With DFT-r2SCAN, we obtain for the Si(110)–NbN interface an interface energy of 0.87 J/m².

Calculations on the AlN(0001)–Ho interface with DFT-r2SCAN yield an interface energy of 0.07 J/m².

With DFT-r2SCAN, we obtain for the CdZnTe2(001)–Li interface an interface energy of -3.12 J/m².

Calculations on the H-terminated diamond(100)–Ti2AlC interface with DFT-r2SCAN yield an interface energy of 1.62 J/m².

With DFT-r2SCAN, we obtain for the AlGaSb2(110)–Yb interface an interface energy of -2.26 J/m².

Calculations on the GaN(000-1)–Ni2In interface with DFT-r2SCAN yield an interface energy of 1.39 J/m².

Calculations on the ZnO(0001)–Co interface with DFT-r2SCAN yield an interface energy of 1.92 J/m².

Calculations on the CdS(0001)–PtSn4 interface with DFT-r2SCAN yield an interface energy of 0.60 J/m².

Calculations on the β-Ga2O3(100)–MoN interface with DFT-r2SCAN yield an interface energy of -0.37 J/m².

Calculations on TaN on Si(001) with DFT-r2SCAN yield an interface energy of 0.22 J/m².

With DFT-r2SCAN, we obtain for the AlN(0001)–Co interface an interface energy of 2.64 J/m².

With DFT-r2SCAN, we obtain for the BP(001)–TaN interface an interface energy of 0.66 J/m².

With DFT-r2SCAN, we obtain for the GaN(000-1)–YCo5 interface an interface energy of 0.89 J/m².

Calculations on the GaN(0001)–Er interface with DFT-r2SCAN yield an interface energy of -3.37 J/m².

Calculations on the Ge(111)–VRh interface with DFT-r2SCAN yield an interface energy of 0.12 J/m².

Calculations on the InAlAs2(001)–Bi interface with DFT-r2SCAN yield an interface energy of 0.72 J/m².